Simulation summary

PBE predicts that In5GaN6 [P3m1] (-1% uniaxial strain along [0001]) has an average Poisson strain of 0.271 %.